First-principles data

* amorphous Ta37Si35La28 oxynitride with 40% N: a learned potential mass density (ρ) 6.142 g cm⁻³, number of atoms per unit volume 70.64 atoms/nm³, average coordination number of the cations 5.469
* melt-quenched amorphous Si₀.₅₁₅Al₀.₄₀₅Y₀.₀₈O₁.₇₅₈: HSE06 (remark: a learned potential made the glass) calculated band gap (tail states included) 5.83 eV
* amorphous H40N30B20Si10 at 1.727 g/cm³: r2SCAN (remark: a learned potential made the glass) dielectric constant κ (static) 4.79
* amorphous Zr50Nb30La20 oxide: r2SCAN+rVV10 (remark: a learned potential made the glass) mass density (ρ) 5.456 g cm⁻³, Young modulus 103 GPa, average coordination number of the cations 6.51, average bond distance 2.180 Å, energy of formation ΔE<sub>f</sub> -3.45 eV atom⁻¹
* amorphous silicon aluminum oxynitride (Al/(Si+Al) = 0.16, N/(N+O) = 0.59): r2SCAN with HSE06's shift (remark: a learned potential made the glass) calculated Tauc-plot optical bandgap 5.15 eV, n (λ = 633 nm) 1.849
* a-Si<sub>0.74</sub>K<sub>0.19</sub>Al<sub>0.07</sub>O<sub>1.68</sub>: r2SCAN (remark: a learned potential made the glass) dielectric constant κ (static) 5.27
* amorphous La50Si43Ti7 oxide: r2SCAN (remark: a learned potential made the glass) per-atom formation energy -3.373 eV atom⁻¹
* amorphous Sb33S39Se28: r2SCAN+rVV10 (remark: a learned potential made the glass) mass density (ρ) 4.394 g cm⁻³, Young modulus 20.5 GPa, average bond distance 2.522 Å, energy of formation ΔE<sub>f</sub> -0.133 eV atom⁻¹